First-principles data

O-site F dopant in amorphous InGaZnO (In/Ga/Zn = 2/2/1), at an O site originally bonded to In at 2.12 Å, Zn at 2.13 Å, In at 2.19 Å, In at 2.25 Å, Fermi level at the conduction band minimum, against ½F2 and ½O2 by HSE06 (relaxed in HSE06) (remark: a learned potential made the glass; not checked against measurements; one site in one model) → energy of formation for charge state +1 -1.46 eV
ZnInGaO4 (R3m), Ta on In's site, ordered model, charge +2, no free-carrier scattering, 1e20 defects/cm³, averaged over directions by PBEsol (partly with r²SCAN force constants) + T-matrix and Boltzmann transport (remark: the same calculation in r2SCAN missed its lab check on dopants that give free carriers; the real, disordered material conducts heat much less well) → LTC at 300 K with the defect modelled solely by its mass difference ΔM 21.6 W m-1 K-1
B11 TiAu (P4/nmm), r2SCAN structure by r²SCAN + Boltzmann transport with a constant mean free path (remark: this method missed its lab check; so anisotropic that a polycrystal's value can lie far from the mean) → initial slope dρ_H/dB of the ordinary Hall resistivity for B ∥ a at 295 K (negative if electron-like) 0.650 ×10⁻¹⁰ m³/C, ordinary Hall coefficient R0 in the low-field limit (T = 295 K, H ∥ c, negative for electrons) 0.937 ×10⁻¹⁰ m³/C, ordinary Hall effect (OHE) coefficient averaged over orientations at 295 K (weak field, negative for electrons) 0.746 ×10⁻¹⁰ m³/C
pristine Ru(0001), reaction [C6H5N]H* + Ti(NMe2)4 → [C6H5N]Ti(NMe2)3* + HNMe2 (Ti(NMe2)4 = tetrakis(dimethylamido)titanium) at a full inhibitor layer of aniline (bound by aniline → C6H6N* + ½ H2; 1.9 per nm²), supercell area 1.57 nm², p_gas = 10 Pa by transition-state theory on r²SCAN+rVV10 (remark: not checked against measurements; with estimated vibrations) → log10 of the net rate per site in s⁻¹ at 150 °C, ignoring competing reactions -1.7, log10 of the net rate per site in s⁻¹ at 250 °C, ignoring competing reactions -2.7, log10 of the net rate per site in s⁻¹ at 350 °C, ignoring competing reactions -3.3
3C-silicon carbide, B substitutional on C complexed with a B substitutional on C (B_{C}–B_{C}), most favourable atomic arrangement for each defect charge by hybrid DFT (HSE06) (remark: it may have changed its form; not checked against measurements) → ΔEf at -2% biaxial strain in the (001) plane, lowest-energy defect orientation, q = +1, EF = E_VBM -73 meV
freestanding ZrO2 membrane with (110) faces and 8 cation layers, derived from the polar oIII polymorph (Pca2_1), polar c direction, ε∥ = +1.5% (biaxial), both faces bare by HSE06 on r²SCAN+rVV10 geometries (remark: not checked against measurements) → specific surface energy (mean of both faces, relative to the equally strained crystal) 1.46 J/m², energy difference ΔE relative to the undeformed monoclinic (P21/c) bulk crystal 520.0 meV per cation, ΔE_bulk of the parent crystal at the same strain vs. the strain-free m-phase (P21/c) 83.5 meV per cation, magnitude of the vacuum potential step across the slab 0.01 eV
amorphous Ga-Zn oxide (Ga:Zn = 1:5), O vacancy (charge +1) by LAK on r²SCAN geometries (remark: not checked against measurements; a learned potential made the glass; such forms are almost never the stable ones; some sites may ionize in a larger cell; some sites aren't minima in HSE06) → SD of the complete ESR hyperfine pattern from In, Ga and H (30-site average) 30.1 mT, square root of the second central moment of the full In, Ga and H EPR hyperfine pattern, minimum over 30 sites 0.2 mT, standard deviation σ of the entire electron paramagnetic resonance spectrum due to indium, gallium and hydrogen hyperfine splittings, largest of 30 sites 83.9 mT, standard deviation (1σ) across 30 sites of the overall rms ESR linewidth from In, Ga and H hyperfine coupling 30.6 mT
hafnium oxide (Pca2_1), Ti substitutional on Hf complexed with the Hf vacancy (Ti_{Hf}–V_{Hf}), most favourable atomic arrangement for each defect charge by DD-r²SCAN (remark: not checked against measurements) → ΔV_rel (q = -2, EF = EV) 2.6 Å³, Ω_rel for q = -2 with EF at the conduction-band minimum -1.0 Å³, gradient of formation energy against tensile biaxial strain, (001) plane, charge -2, p-type limit (EF at VBM) 86 meV/%, linear coefficient of E_f(ε) for uniaxial stress in the [100] direction, ε > 0 in tension, charge state -2, εF at the VBM 105 meV/%